DFT results

Compound; Space group; System; Theory; Electronic density of states near the Fermi level (within about 0.2 eV) [states/eV per atom]
Cu3Pd3Sb2; Pmm2, orthorhombic; on the lattice of Ag3Cu3Sb2; DFT-PBE; 0.433
ZrVSi2; P21/m; -; RPBE; 0.616